Within DFT (PBEsol), V5NbC2N4 (space group Amm2) (remark: without LO-TO splitting) is found to have a highest-frequency Γ mode without LO–TO splitting of 787 cm⁻¹.
Within hybrid DFT (HSE06), In₄RhCu (space group #97) is found to have a ΔE_f of -0.29 eV/atom.
Within DFT (r2SCAN), GaNbO4 (space group C2/m) is found to have a low-frequency dielectric constant of 15.1.
BaSrHf₃O₈ (space group #8) was studied in DD-r2SCANH, where its calculated energy band gap equals 7.09 eV.